Simulation summary

PET-OMat-S+D3(BJ) (machine-learned potential) run on Al2GaB3N3P3 (P31m, #157), neutral aluminum antisite on the boron site (Al_{B}) (site 2 of 2), 36-atom host supercell, chemical potentials taken from the elemental phases finished: E_f = -0.45 eV
DFT (LDA) run on InGaNAs (R3m, #160) finished: average volume per atom = 18.5 Å^3/atom
PBE+D3(BJ) run on Ti3SnSe8 (titanium tin selenide) (P-3m1, #164) finished: lattice parameter a = 7.241 Å, c lattice constant = 5.835 Å, calculated density = 5.604 g/cc, ⟨dNN⟩ = 2.572 Å, mean layer spacing = 5.835 Å
DFT-PBE run on SiCO4 (Cc, #9) finished: E_form = -1.70 eV per atom
PET-OMat-S (machine-learned potential) run on RuPdSi4 (ruthenium palladium silicide) (R-3m, #166), (11-20) face, 8.1 Å thick film finished: surface energy σ = 1.10 J/m²
DFT (LDA) run on Al2PAs (R3m), neutral P vacancy, 52-atom cell finished: total spin moment per cell = 1 μB, largest local spin magnetic moment μ_spin = 0.051 μB
DFT-PBE run on 2H-aluminum monophosphide, (11-20) face, 11.7 Å thick film finished: ⟨dNN⟩ = 2.349 Å, z_max − z_min of the slab's atomic positions = 10.04 Å, shortest nearest-neighbor distance = 2.309 Å
DFT-PBE run on CrNbO4 (I-4m2) finished: lattice parameter a = 3.913 Å, c lattice constant = 9.570 Å, calculated density = 4.735 g/cc, ⟨dNN⟩ = 1.991 Å, average distance between Nb and its 6 nearest neighbours = 1.991 Å